{"formula": "In-Ga-O in the amorphous phase (In:Ga at. ratio 3:1)", "case": "In atom (bonded to 5 O; 2.54 Å from the defect) at interstitial H (charge +1; as a hydroxyl; nearest metals In at 2.5 Å, In at 2.7 Å, In at 2.9 Å, In at 3.2 Å and In at 3.3 Å)", "xc": "HSE06 on r2SCAN geometries", "remark": "such values missed their lab check, which had only other elements; a learned potential made the glass; the sign means little, as η is near 1", "¹¹⁵In quadrupole coupling C_Q (eQV_zz/h) [MHz]": 279}